Computed values

| Formula | Space group | System | Theory | Remark | Result |
|---|---|---|---|---|---|
| HfTi2Si3C6 | P31m | - | DFT-PBE | - | formation energy -0.13 eV/atom |
| GaAlNAs | P3m1 | (11-20) surface, 5.4 Å film | DFT (r2SCAN) | doubtful: it includes the strain energy of another functional's geometry | surface energy σ 0.51 J m-2 |
| (0001)-oriented CaMg$_{2}$Sb$_{2}$ surface | P-3m1 | film 14.9 angstroms in thickness | PBE+D3(BJ) | doubtful: it includes the strain energy of another functional's geometry | surface energy σ 0.75 J m-2 |
| GaAl4AsSb4 | P1 | (010) surface, 8.7 Å film | DFT (r2SCAN) | - | IP 5.14 eV |
| diamond-cubic Ge | Fd-3m | (111) surface, 19.7 Å film, hydrogen-capped | DFT-PBEsol | - | conduction band minimum below the vacuum level 4.10 eV |
| B2 ScRu | Pm-3m | Ta substituting for Sc, 1 in 16 | DFT (r2SCAN) | - | electronic density of states near the Fermi level (within about 0.4 eV) 0.748 states/eV per atom |
| MgAgN | Pnma | - | PET-MAD-S 1.6 (machine-learned potential) | - | V/N 13.2 Å³ per atom |
| PtPd$_{3}$Ni$_{2}$Si$_{3}$ | Amm2 | neutral Ni monovacancy (VNi), vs. pure elements, 36 atoms/cell | DFT-PBEsol | - | E$_{form}$ 1.41 eV |